formula, symmetry, system, experiment, functional, remark, result
NbMo, Imma, -, -, r²SCAN, -, density of states within about 0.4 eV of the Fermi level 0.691 states/eV per atom; highest zone-centre vibration of the computed cell 258.8 cm⁻¹
Co3NiSi8, Pm-3m, -, -, HSE, -, density of states within about 0.4 eV of the Fermi level 0.250 states/eV per atom
NbAlW10, P-1, -, -, HISS, -, density of states within about 0.4 eV of the Fermi level 0.375 states/eV per atom
ordered Ta0.25Nb0.75Pd, I4/mmm, -, -, HSE, -, density of states within about 0.4 eV of the Fermi level 0.574 states/eV per atom; highest zone-centre vibration of the computed cell 238.3 cm⁻¹; energy of mixing from NbPd and TaPd in the P4/mmm structure -2.714 meV/atom
ordered Sn0.75Ge0.25Te, P3m1, -, -, r2SCAN+rVV10, -, density of states within about 0.4 eV of the Fermi level 0.121 states/eV per atom; highest zone-centre vibration of the computed cell 185.9 cm⁻¹; energy of mixing from GeTe and SnTe in the P3m1 structure 5.581 meV/atom
GeAs2, Pa-3, same cell size and shape as SiAs2, -, MGGAC, -, density of states within about 0.4 eV of the Fermi level 0.175 states/eV per atom
Li3Hf2ZrSe6, P-31m, -, -, r²SCAN, -, density of states within about 0.4 eV of the Fermi level 0.381 states/eV per atom; highest zone-centre vibration of the computed cell 314.1 cm⁻¹; energy of mixing from LiZrSe2 and LiHfSe2 in the P-3m1 structure -2.000 meV/atom
MgHg3Se4, Pm-3m, -, -, WC, -, density of states within about 0.4 eV of the Fermi level 0.367 states/eV per atom
ZrTi2SnS8, P2/m, "+1.5% biaxial strain in the (001) plane, other dimensions held", -, rVV10, -, "density of states within about 0.4 eV of the Fermi level 0.177 states/eV per atom; energy relative to the unstrained cell 4.542 meV/atom; mean in-plane stress, positive in tension 2.151 GPa"
ordered Sc3ZnAl1.5In0.5, I4mm, -, -, DFT-LDA, -, density of states within about 0.4 eV of the Fermi level 0.638 states/eV per atom
TaAu4, C2/m, same cell size and shape as VAu4, -, HSE, -, density of states within about 0.4 eV of the Fermi level 0.612 states/eV per atom
Ag10PtAu, Fmmm, -, -, r2SCAN+SOC, -, density of states within about 0.4 eV of the Fermi level 0.271 states/eV per atom
ordered TiMoSe2.5Te1.5, P3m1, "biaxial ε∥ = +3%, (0001) plane", -, vdW-DF-cx, -, "density of states within about 0.4 eV of the Fermi level 0.394 states/eV per atom; energy relative to the unstrained cell 16.47 meV/atom; mean in-plane stress, positive in tension 3.976 GPa"
ordered CrSn1.5Ge0.5, Amm2, -, -, GGA-PBEsol, doubtful: it relaxed to a cell whose proportions differ from the given one's by over 8%, density of states within about 0.4 eV of the Fermi level 0.584 states/eV per atom; shear modulus (Hill average) 69.32 GPa; Young's modulus (Hill average) 174.0 GPa; highest zone-centre vibration of the computed cell 255.6 cm⁻¹; energy of mixing from CrSn2 and CrGe2 in the I4/mmm structure 43.81 meV/atom; Poisson's ratio (Hill average) 0.255
SnGeSi4, P3m1, under uniaxial strain of -0.8% in the [0001] direction, -, r²SCAN, -, "density of states within about 0.4 eV of the Fermi level 0.062 states/eV per atom; energy relative to the unstrained cell 0.716 meV/atom; uniaxial stress, positive in tension -1.281 GPa"
Nb2VIr, Ama2, -, -, HSE, -, density of states within about 0.4 eV of the Fermi level 0.481 states/eV per atom; shear modulus (Hill average) 125.8 GPa; Young's modulus (Hill average) 323.1 GPa; highest zone-centre vibration of the computed cell 342.0 cm⁻¹; energy of mixing from Nb3Ir and V3Ir in the Pm-3n structure 50.22 meV/atom; Poisson's ratio (Hill average) 0.284
AlB2-type MnB2, -, under uniaxial strain of -0.75% in the [1-100] direction, "unstrained MnB2 (P6/mmm): ordered moment 2.6 μB (for Mn, 77 K)", MS2, -, density of states within about 0.4 eV of the Fermi level 0.183 states/eV per atom; largest spin moment on one atom 2.770 μB
ordered Sc2Hf0.5Ti0.5Ir3, C2/m, "biaxial ε∥ = +0.5%, (100) plane", -, r²SCAN, -, "density of states within about 0.4 eV of the Fermi level 0.433 states/eV per atom; energy relative to the unstrained cell 0.772 meV/atom; mean in-plane stress, positive in tension 1.628 GPa"
Pd3RuSi8, Pm-3m, -, -, r²SCAN, doubtful, density of states within about 0.4 eV of the Fermi level 0.208 states/eV per atom
Ti2ZnN, C2/m, -, -, AM05, -, density of states within about 0.4 eV of the Fermi level 0.594 states/eV per atom
Rh3Pd2PtO6, C2/m, -, -, GGA-PBEsol, -, density of states within about 0.4 eV of the Fermi level 0.270 states/eV per atom; shear modulus (Hill average) 59.02 GPa; Young's modulus (Hill average) 162.0 GPa; highest zone-centre vibration of the computed cell 680.1 cm⁻¹; energy of mixing from RhPdO2 and RhPtO2 in the R-3m structure 1.793 meV/atom; Poisson's ratio (Hill average) 0.372
CrB-type ScSi, Cmcm, -, -, WC, -, density of states within about 0.4 eV of the Fermi level 0.544 states/eV per atom
In5Ga2Sb7, R3m, -, -, DFT-LDA, -, density of states within about 0.4 eV of the Fermi level 0.072 states/eV per atom
InBi, F-43m, -, -, GGA-PBEsol, -, density of states within about 0.4 eV of the Fermi level 0.130 states/eV per atom; highest zone-centre vibration of the computed cell 141.0 cm⁻¹